Mg5CuAg4 (P4/mmm, No. 123) | r2SCAN | mean Mg Bader volume 6.2 Å3 | mean Cu Bader volume 26.1 Å3 | mean Ag Bader volume 29.4 Å3
YPd12Sn3 (P4/mmm, No. 123) | r2SCAN | volume-specific absorption cross-section σ_abs/V of a small sphere in H₂O (400–700 nm) 14 μm²/μm³ | volume-specific absorption cross-section σ_abs/V of a small sphere in H₂O (700–1350 nm) 3.3 μm²/μm³